Within CCSD(T)//ωB97X-D3(BJ), the splitting of a free CHF$_2$I molecule into neutral CHF$_2$ and I fragments (remark: not checked against measurements) is found to have a bond dissociation energy at 0 K of 2.19 eV.
Within B2GP-PLYP-D3(BJ)//ωB97X-D3(BJ), the gas-phase dissociation TiMe3 → TiMe2 + CH3 (remark: not checked against measurements) is found to have a bond dissociation energy at 0 K of 2.70 eV.